Calculations on Zn-substituted rocksalt MgO (4 Zn_Mg per 16-f.u. cell) (one quasi-random cell, stress-free, space group Fmm2) with r²SCAN+rVV10 (remark: not checked against measurements) yield an average distance from Mg to its bonded neighbors of 2.096 Å, a shortest Mg–X bond (X = any bonded atom) of 2.076 Å, an effective coordination number of Mg of 6, a maximum atomic displacement of Mg relative to its ideal position of 0.00 Å, an average distance from Zn to its bonded neighbors of 2.124 Å and a shortest Zn–X bond (X = any bonded atom) of 2.099 Å.